gaseous AlCl(NH2)2, name: diamidochloroaluminium; B2GP-PLYP-D3(BJ)//ωB97X-D3(BJ) (remark: not checked against measurements); adiabatic ionisation potential (AIP) 9.43 eV